Computed values

Crystal & Space group & Functional & Computed smallest direct gap [eV] \\
\hline
C50H48N6S2 & P-1 & PBE0 & 1.908 \\